compound & system & theory & shortest bond from adsorbate O to surface Mo [Å] & longest C-H bond length within the adsorbate [Å] & C-O bond length within the adsorbate [Å] & O-H bond length within the adsorbate [Å] \\
\hline
CH₃OH on F-precovered Mo(110) (7.1 F/nm²) & supercell area of 1.12 nm² & rev-vdW-DF2 & 2.31 & 1.10 & 1.46 & 1.00 \\